{"compound": "orthorhombic Ti3CrCN", "space_group": "Amm2", "system": "uud state", "method": "DFT-r2SCAN", "remark": "doubtful", "average volume per atom [A^3/atom]": 11.9}
{"compound": "α-PbO2", "system": "under uniaxial strain of -0.8% in the [100] direction", "method": "HSE12", "calculated band gap [eV]": 0.46, "lab value": "unstrained PbO2 (β, P42/mnm): optical gap = 1.7 eV"}